Simulation summary

Crystal, System, Theory, Remark, Br–Hf bond length [Å], Height above the topmost non-hydrogen atom of the adsorbate-free surface [Å]
"HfO₂(1̄11) (monoclinic, hydroxylated, 2.3 terminal OH nm⁻² + 2.3 bridging OH nm⁻²)", "Br atom (in Br2HHfO; bonded to Hf) of the adsorbed product of the step O-HfBr3* + H2O → O-HfBr2(OH)* + HBr (earlier: HfBr4 binds at O-H and loses Br as HBr), coverage 0.76 per nm²", r2SCAN+rVV10, the product may have lower forms, 2.52, 2.7